* the gas-phase reaction CF2CCHCCF → CFCCHCCF + F: a collision-limit estimate on ωB97M-V//PBE0-D3(BJ) with Lindemann falloff (remark: not checked against measurements) log10 of an upper bound on the rate constant in s⁻¹ (300 °C, in 100 Pa of N2) -24.2
* process MoFCl4(g) + e⁻ → MoCl4(g) + F⁺(g) + 2e⁻: CCSD(T)//ωB97X-D3(BJ) (remark: not checked against measurements; some of this molecule's thresholds have a large triples correction) thermochemical threshold energy at 0 K 20.65 eV
* wurtzite GaN (space group P63mc), Na on Ga's site, charge +1, spin 3/2, about C3v symmetry, nucleus: Ga with 4 N at 1.91 to 1.96 Å, 3.35 Å from the atom with the most spin, mean of 3 alike: PBEsol on HSE06 geometries quadrupole coupling eQVzz/h of ⁶⁹Ga -10.6 MHz, net spin on the atom (in its Voronoi cell) 0.001 electrons
* Mo(NMe2)4 adsorbed on bare TiN(100), coverage 0.86 × 10¹⁴ cm⁻², molecular state: r2SCAN+rVV10 net Bader charge on the adsorbate -0.80 e, work function change on adsorption 0.14 eV, magnitude of the adsorbate's Hirshfeld spin moment 2.07 μB
* gas-phase reaction between SiH2I2 and CH3 yielding SiHI2 and CH4 by abstraction: ωB97M-V//ωB97X-D3(BJ) reaction enthalpy at 298 K -72.0 kJ/mol, Gibbs energy of reaction at 100 °C and 1 bar -71.9 kJ/mol, Gibbs energy of reaction at 200 °C and 1 bar -71.5 kJ/mol, Gibbs energy of reaction at 300 °C and 1 bar -70.9 kJ/mol, Gibbs energy of reaction at 400 °C and 1 bar -70.2 kJ/mol
* cubic IrAl (space group #221), freestanding NW (wire axis ∥ [100], D = 0.59 nm), modeled as a periodic Al3Ir3 cell of 6 atoms: RPBE on rescaled r2SCAN geometries (remark: functionals differ widely on its moments; its moments gain little, and may vanish with more k-points) largest atomic magnetic moment 0.26 μB, lowest atomic magnetic moment (negative if opposed to the largest) -0.01 μB, net sum of the atomic magnetic moments (per 6-atom cell) 0.56 μB
* amorphous Al2O3 with 7.2 OH per nm², bis(cyclopentadienyl)ruthenium adsorbed, 1.11 nm² cell: r2SCAN+rVV10 (remark: one patch of a glass that a learned potential made; the slab has a lower form) change in the cell's dipole moment on adsorption (positive if its positive end points outward) 0.12 e Å, zero-point correction to the adsorption energy 0.03 eV, harmonic entropy of adsorption (250 °C, 1 bar) -161 J/(mol K)
* [MoO2Cl2(H2O)2](aq), geometry: distorted octahedral, multiplicity: 1: ωB97M-V/SMD//B3LYP-D4 with no outer waters HOMO energy -11.043 eV, LUMO energy (may be a diffuse state) -1.066 eV, continuum solvation energy -96.6 kJ/mol, dipole moment 10.95 D